| Crystal | Symmetry | Theory | Bulk modulus [GPa] |
|---|---|---|---|
| AlZn2Ag3 | Cmmm, No. 65 | DFT-HSE06 | 97 |
| Lu2Ba2O5 | Ima2, No. 46 | MACE-MPA-0 (machine-learned potential) | 94 |
| La2RbCsO4 | P-6m2, No. 187 | SevenNet-0 (machine-learned potential) | 62 |
| Sc2CaO4 | Fd-3m, No. 227 | SevenNet-l3i5+D3(BJ) (machine-learned potential) | 129 |